{"compound": "structurally amorphous Ru54Ta36N10", "system": "melt-quench model", "method": "DFT (PBEsol)", "remark": "a learned potential made the glass", "mass density (ρ_m) [g/cc]": 13.9}
{"compound": "InSb (indium antimonide)", "space_group": "F-43m, No. 216", "system": "APB on (110), with in-plane displacement from the ideal configuration, normal strain ε_⊥ = +3%, including work against constant σ_⊥, fault repeat distance 31 Å", "method": "HSE06 on r2SCAN geometries", "remark": "not checked against measurements; the cell has little or no gap; a shift away from the gap comes only from the repetition", "calculated bandgap narrowing [eV]": 0.053, "valence band maximum relative to that of the perfect crystal [eV]": 0.112, "conduction-band-edge shift with respect to the defect-free crystal, ΔE_CBM [eV]": 0.059}
{"compound": "one Mn atom on free-standing monolayer 1H-MoSe2 with O in place of one Se of the upper face", "system": "where it lands from above, in a periodic sheet of 81 atoms", "method": "HSE06+rVV10 on r2SCAN+rVV10 geometries", "HOMO level, with the atom-side vacuum level as zero [eV]": -4.53, "E_LUMO − E_vac (atom side) [eV]": -3.85}
{"compound": "fluorinated wurtzite ZnO(10-10), with 11.9 F per nm²", "system": "reaction Zn(hfac)* + F* → Zn vacancy + ZnF(hfac)(g) at a top Zn atom (originally bonded to 4 F and 1 O), 1.34 nm² cell", "method": "r2SCAN+rVV10", "remark": "not checked against measurements; the surface is metastable, as it has a lower form", "desorption energy of the etching product [eV]": 2.63}
{"compound": "am-In2O3", "system": "In atom (bonded to 4 O at 2.05 to 2.12 Å), no defects, quench #1", "method": "r2SCAN meta-GGA", "remark": "such values missed their lab check, which had only other elements; a learned potential made the glass", "¹¹⁵In nuclear quadrupole coupling constant (C_Q) [MHz]": 186, "quadrupole asymmetry parameter η": 0.66}
{"compound": "aqueous-phase silicon–nitrogen bond hydrolysis assisted by H3PO4 in silicon nitride modeled as the Si(NHSiH3)(OH)2-NHSiH3 cluster", "system": "with 3 extra explicit water molecules and 1 M etchant, via an associative route", "method": "ωB97M-V/C-PCM//B3LYP-D4", "remark": "this method missed its lab check", "ΔG(TS4) vs. separated reactants (Si–N cleavage, 25 °C) [kJ mol⁻¹]": 20.5, "G(product complex) − G(separated reactants) at 25 °C [kJ mol⁻¹]": -29.6}
{"compound": "gaseous Ru(iPrCp)⁻", "system": "triplet, anion of: (isopropylcyclopentadienyl)ruthenium", "method": "ωB97X-D3(BJ)", "remark": "a ground state's spin is unsure", "minimum center–ligand bond length r(Ru–C) [Å]": 2.095, "longest Ru(center)–C(ligand) distance [Å]": 2.184}
{"compound": "gaseous TaBr5", "system": "N2 bath gas at 100 Pa, reactant at 10 Pa", "method": "ωB97M-V//PBE0-D3(BJ)", "remark": "not checked against measurements", "log₁₀ of the equilibrium monomer fraction on a formula-unit basis at 100 °C": 0.0, "log₁₀ of the equilibrium monomer fraction on a formula-unit basis at 200 °C": 0.0, "log₁₀ of the equilibrium monomer fraction on a formula-unit basis at 300 °C": 0.0, "log₁₀ of the equilibrium monomer fraction on a formula-unit basis at 400 °C": 0.0}
{"compound": "amorphous HfO2 sandwiched between TiN(001) electrodes", "system": "O atom (bonded to 4 Hf at 2.04 to 2.83 Å; 2.6 Å from the defect's centre; 4.5 Å into the amorphous HfO2 from the electrode's outer plane) at an O vacancy (4.3 Å into the amorphous HfO2 from the electrode's outer plane) in a stack", "method": "r2SCAN ΔSCF", "remark": "atoms' shifts narrowly missed their lab check; one small model of the interface; the stack has a lower, rebuilt form", "defect-induced shift in the O 1s binding energy of the same atom [eV]": 0.05}
{"compound": "Si0.5Ge0.5(100)(2×1) surface with one hydrogen atom bonded to each end of every dimer", "system": "surface Ge atom (bonded to H and 2 Ge, and to Ga of the adsorbate; 0.2 Å above the adsorbate-free surface's top heavy atom) beside reacted GaMe3 (split into C2H6Ga (on Ge) and CH3 (on Si)), coverage 0.82 × 10¹⁴ cm⁻²", "method": "HSE06 ΔSCF on r2SCAN+rVV10 geometries", "remark": "its lab check passed, but had no case like this; one random arrangement of the alloy; a 3p hole stands in for the 3d one; other products may be lower", "Ge 3d5/2 core ionization energy (relative to the vacuum level of the surface with no adsorbate, calibrated using one experimental peak) [eV]": 33.70, "Ge 3d5/2 binding energy shift relative to the substrate peak [eV]": 0.02}
{"compound": "conversion of cyclo[CH(SiCl3)CHCHCHCH]* to cyclo[CH(SiCl2)CHCHCHCH]* + Cl* over PtSi(011) (Si-terminated, axes chosen so that b < a < c)", "method": "harmonic transition-state theory on rev-vdW-DF2", "remark": "this method missed its lab check on barriers", "lg(k_fwd/s⁻¹) at 200 °C": 1.8, "lg(k_fwd/s⁻¹) at 300 °C": 3.8, "lg(k_fwd/s⁻¹) at 400 °C": 5.2, "log10 k_b (s⁻¹ per site, unit coverages) at 300 °C": -4.8, "log10 of the fraction of gas-phase collisions with the surface that lead to reaction at 300 °C": 0.0}
{"compound": "Au2 Be1", "space_group": "I4/mmm, No. 139", "method": "r2SCAN + SOC", "remark": "not checked against measurements", "ρλ along the a axis at constant λ [×10⁻¹⁶ Ω m²]": 9.03, "ρ₀λ product along c (constant mean free path approximation) [×10⁻¹⁶ Ω m²]": 9.29, "directionally averaged resistivity–mean free path product, constant-λ approximation [×10⁻¹⁶ Ω m²]": 9.12}
{"compound": "Ti(OMe)4 adsorbed on a free monolayer of MoS2", "system": "intact molecule, surface coverage 0.72 nm^-2", "method": "HSE06-D3//r2SCAN+rVV10", "remark": "not checked against measurements; counts from the monomer, though the vapour can be largely dimers", "E_ad (negative values indicate attraction to the surface) [eV]": -0.91}
{"compound": "amorphous In-Zn oxide (In:Zn = 1:1)", "system": "O atom (bonded to 3 In and 1 Zn; 2.82 Å from the defect) at an O vacancy (charge +2; the missing O was bonded to 2 In and 1 Zn; nearest metals In at 2.1 Å, Zn at 2.2 Å, In at 2.3 Å, Zn at 2.9 Å and In at 2.9 Å)", "method": "LAK on r2SCAN geometries", "remark": "such values missed their lab check; a learned potential made the glass", "¹⁷O quadrupolar coupling constant C_Q [MHz]": -2.29}
{"compound": "Ta2O5 in non-crystalline form", "system": "one Ar atom, at rest in the lowest-energy site of one cell, centered 2.82 Å from the nearest atom of the pristine glass, shortest contact Ar–O 2.92 Å", "method": "r2SCAN+rVV10", "remark": "a learned potential made the glass", "harmonic vibrational frequency of the guest's highest mode with the glass atoms frozen [1/cm]": 160, "rigid-host harmonic frequency ω of guest mode 2 (in descending order of frequency) [1/cm]": 110, "harmonic vibrational frequency of the guest's 3rd highest mode with the glass atoms frozen [1/cm]": 70}
{"compound": "the aqueous half-reaction [TeO2(OH)4]²⁻ + 2 H⁺ + 2 e⁻ ⇌ [TeO2(OH)2]²⁻ + 2 H2O", "method": "ωB97M-V/C-PCM//B3LYP-D4 with no outer waters", "remark": "the same calculation in ωB97M-V/SMD missed its lab check", "E° vs SHE [V]": 0.82}
{"compound": "SiO2 on Si(001) under 1.5% biaxial compression", "system": "Si dangling bond (backed by three Si, a centre of the Pb family) near the interface, 0.9 Å deep in the Si from interface 1, E_F = E_v(Si), H2-molecule reservoir", "method": "HISS", "remark": "one site in one model; not checked against measurements", "E_f from the H-passivated site, q = +1 [eV]": 1.24, "E_f from the H-passivated site, q = 0 [eV]": 1.22, "E_f from the H-passivated site, q = -1 [eV]": 2.28}
{"compound": "monoclinic zirconia", "system": "fluorine-fluorine pair (F_O–F_i), charge 0, on the O site with 3 Zr at 2.05 to 2.16 Å, atom: F with 3 Zr at 2.20 to 2.35 Å, 1 F at 2.24 Å and 5 O at 2.39 to 2.63 Å, part of the defect", "method": "HSE06 ΔSCF on r2SCAN geometries", "remark": "such values missed their lab check, which had only other elements", "F 1s XPS chemical shift vs. F on the O site (q = +1) [eV]": -1.06}
{"compound": "excess Ta atom in non-crystalline Ti47N33O20", "system": "atom relaxed after insertion at the largest voids, unweighted mean over sites", "method": "r2SCAN meta-GGA", "remark": "a learned potential made the glass", "Bader charge of Ta at its equilibrium site [e]": 1.75, "Ta Bader volume at the local minimum [Å^3]": 13.2, "Ta magmom, relaxed site [μ_B]": 0.0, "d_NN of Ta at its relaxed site [Å]": 1.99}
{"compound": "the reaction SiCl2* → SiCl* + Cl* on Co/Si-terminated CoSi(100)", "method": "r2SCAN+rVV10//rev-vdW-DF2", "remark": "not checked against measurements; the slab's lower magnetic state isn't used", "reaction energy with each species adsorbed separately [eV]": 0.01}
{"compound": "fluorine-on-oxygen substitutional defect in InGaZnO4 (amorphous, 270 K/ps cooling)", "system": "O site coordinated by two Ga (1.88, 2.22 Å) and two In (2.18, 2.30 Å) in the pristine host, Fermi level at CBM, relative to ½F2 and ½O2", "method": "HISS", "remark": "a learned potential made the glass; not checked against measurements; one site in one model; may include the glass's own relaxation; includes a lasting rearrangement of the glass", "energy required to form the defect in charge state -1 [eV]": 0.12}
{"compound": "cobalt adatom on a free-standing trigonal-prismatic (2H) MoTe2 monolayer", "method": "r2SCAN+rVV10", "remark": "the same atoms are lower as another defect; not checked against measurements", "neutral formation energy referenced to hcp Co [eV]": 2.86}
{"compound": "L12 PdCu3", "space_group": "Pm-3m", "method": "LAK", "remark": "not checked against measurements", "combined area of the spin-up and spin-down Fermi surfaces [Å⁻²]": 37.8, "average carrier speed at the Fermi level [×10⁵ m/s]": 8.85, "density of states at the Fermi level [states/(eV atom)]": 0.371}
{"compound": "unsaturated bond on three-coordinate Si (nearest neighbors Ge, O and Si) near the boundary between SiO2 and the (001) face of Si0.5Ge0.5 strained to the lattice parameter of Si", "system": "0.7 Å into the Si0.5Ge0.5 from interface 2, total charge +1, reaction: among the atoms of Si-H + H on an anion, a step that breaks O-H and forms H-H", "method": "r2SCAN meta-GGA", "remark": "one path at one site in one model; a more direct path may be much lower; the same calculation in HSE06 missed its lab check", "energy barrier from the initial state to the transition state [eV]": 0.15, "E_TS − E_FS [eV]": 0.09}
{"compound": "tetragonal (P42/nmc) ZrO2 with La on 6.25% of the cation sites, compensating vacancies on 1.56% of the O sites and uncompensated vacancies on 3.12% of the O sites", "system": "stress-free, one quasi-random Zr30La2O61 cell", "method": "r2SCAN+rVV10", "average Born effective charge of La [e]": 4.28, "average Born effective charge of Zr [e]": 5.30, "average Born effective charge of O [e]": -2.75}
{"compound": "gas-phase reaction Al(OEt)3 + HF → AlF(OEt)2 + EtOH", "method": "CCSD(T)//PBE0-D3(BJ)", "remark": "not checked against measurements", "ΔH_298K for the reaction [kJ mol⁻¹]": -45.6}
{"compound": "Cu", "space_group": "Fm-3m", "system": "V on Cu's site", "method": "r2SCAN meta-GGA", "defect relaxation volume (216-site supercell) [Å^3]": 4.0, "shortest defect–Cu distance [Å]": 2.56, "Q_Bader(V), defect atom [e]": 1.01, "μ_V of the defect atom (local, > 0 if aligned with the cell moment) [μ_B]": 2.03}
{"compound": "gas-phase dissociative electron attachment e⁻ + Zr(OiPr)2 → Zr(OiPr) + OiPr⁻", "method": "r2SCAN-D4//ωB97X-D3(BJ)", "remark": "not checked against measurements; a ground state's spin is unsure", "thermochemical reaction threshold ΔE(0 K) [eV]": 3.28}
{"compound": "the reaction SiCl2I2* → SiClI2* + Cl* on Si-terminated hexagonal MoSi2(10-11)", "method": "harmonic transition-state theory on optB88-vdW//rev-vdW-DF2", "remark": "the same calculation in rev-vdW-DF2 missed its lab check on barriers; the surface itself rearranges; an earlier saddle may be higher", "log10 k_b (s⁻¹ per site, unit coverages) at 300 °C": -0.3}
{"compound": "dissociation of an isolated ZrHCl3 molecule into ZrHCl2 and Cl⁻ upon capture of a free electron", "method": "CCSD(T)//ωB97X-D3(BJ)", "remark": "not checked against measurements", "thermochemical reaction threshold ΔE(0 K) [eV]": 1.57}
{"compound": "C-covered Mo3Si(110) surface with Si termination (atomic C adlayer)", "system": "simulation cell of 1.35 nm² in the surface plane", "method": "r2SCAN+rVV10//rev-vdW-DF2", "remark": "not checked against measurements", "E_f per adsorbate at 0.7 nm⁻² (average, referenced to CH4(g) and H2(g)) [eV]": 2.68}
{"compound": "gas-phase reaction Si(NHEt)(NMe2)3 → Si(NH2)(NMe2)3 + C2H4", "method": "r2SCAN-D4//PBE0-D3(BJ)", "remark": "not checked against measurements", "enthalpy of activation at 298 K (one step) [kJ mol⁻¹]": 279.0}